[binary-encounter-Bethe (BEB) theory on Hartree-Fock orbitals with an ωB97M-V threshold] gaseous SeH(NMe2), name: (dimethylamido)hydridoselenium (remark: not checked against measurements): total electron impact ionisation cross-section at 10 eV = 0.313 Å², total electron impact ionisation cross-section at 12 eV = 1.06 Å²